Calculated properties

Compound, Symmetry, System, Method, Result
In3GaPAs3, Pmm2, "neutral As-on-Ga antisite (As(Ga)), 32-atom supercell, referenced to the pure elements", PET-OMat-S (machine-learned potential), formation energy 1.54 eV
Y4P2S3, P-6m2, -, DFT (PBEsol), formation energy -1.64 eV/atom